Simulation summary

| compound | space group | system | method | net spin moment [μB/atom] |
|---|---|---|---|---|
| Cu$_{3}$Ni (11-20) surface | No. 166 | 3.7 Å film | r2SCAN | 0.16 |